A surface Mo atom (bonded to O and 10 Mo, and to N of the adsorbate; 1.0 Å below the adsorbate-free surface's top heavy atom) beside intact adsorbed HNMe2 on Mo(110), with half a layer of O in threefold hollows (2×1) (coverage 0.89 per nm²) was studied in PBEsol ΔSCF on r2SCAN+rVV10 geometries (remark: its lab check passed, but had no case like this), where its core-level Mo 3d5/2 binding energy (from the Fermi level, calibrated to one measured line) equals 228.12 eV and its core-level Mo 3d5/2 binding-energy shift (relative to the substrate's own line) equals 0.23 eV.